GaAu$_{3}$Ce$_{2}$La$_{2}$ (space group Pmm2, No. 25) (periodic 1/1 multilayer) was studied in DFT (PBEsol), where its mean Ce–neighbor distance (7 nearest neighbors) equals 3.125 angstrom.